Ag3F7Ge (#160) by r²SCAN → formation enthalpy -1.77 eV per atom
Hf4C3O (Cmmm) by rMS-RPBEl → formation enthalpy -1.41 eV per atom
Co3Pd (P-6m2) by SevenNet-0 (machine-learned potential) → formation enthalpy 0.06 eV per atom
Li2PbF6 (P-31m) by GGA-PBEsol → formation enthalpy -2.44 eV per atom
Sn2BiNbO6 (R3) by optB88-vdW (remark: doubtful: it includes the strain energy of another functional's geometry) → formation enthalpy -1.84 eV per atom
CHf2Sb (#194) by vdW-DF-cx → formation enthalpy -0.84 eV per atom
V-Cu compound VCu8 (#139) by HSE (remark: not the ground state; doubtful: it includes the strain energy of another functional's geometry) → formation enthalpy 0.05 eV per atom
gold yttrium oxide (AuYO2) (#166) by SevenNet-l3i5 (machine-learned potential) → formation enthalpy -2.22 eV per atom
As2Ga6N3Sb (#8) by PET-MAD-S 1.6 (machine-learned potential) → formation enthalpy -0.18 eV per atom
zinc gold aluminum telluride (ZnAuAlTe4) (#82) by GAM (remark: doubtful: it includes the strain energy of another functional's geometry) → formation enthalpy 0.07 eV per atom
lanthanum gallium indium oxide (La2Ga2In2O) (#139) by r²SCAN → formation enthalpy -0.94 eV per atom
C18H22P2O4 (#2) by DFT-LDA (remark: doubtful: it includes the strain energy of another functional's geometry) → formation enthalpy -0.30 eV per atom